PBE run on monoclinic TiVO₄ (#8), (010) in-plane biaxial strain of +1.2% finished: atomic volume = 12.0 Å^3/atom
SevenNet-l3i5 (machine-learned potential) run on tetragonal LiCuCl₂ (#123) finished: atomic volume = 16.8 Å^3/atom
MACE-MPA-0 (machine-learned potential) run on rhombohedral Al₂NP (#160) finished: atomic volume = 15.2 Å^3/atom
PBEsol run on tetragonal Mg₆CdZnO₈ (#123), uniaxial strain ε = +1% along [001] finished: atomic volume = 10.1 Å^3/atom